DFT results

B11 TiAg (P4/nmm), (101) surface, 10.8 Å film
functional: EAM (force field)
γ_surf: 1.3 J/m^2

BaSrMgAs2 (Cmc2_1), (100) slab, 4.5 Å thick film
functional: PBEsol
γ_surf: 0.7 J/m^2

YNiSiN (P4/nmm), (100) slab, 5.4 Å thick film
functional: mBEEF
work function: 3.5 eV

Ti6N5 (C2/m), (110) surface, 4.3 Å film
functional: r2SCAN+D3(BJ)-ATM
γ_surf: 2.9 J/m^2